crystal & space group & theory & lowest ω$_{opt}$(Γ) (< 0 if imaginary) [1/cm] \\
\hline
MnRu3Ga4 & P4/mmm & DFT (PBEsol) & 75.69 \\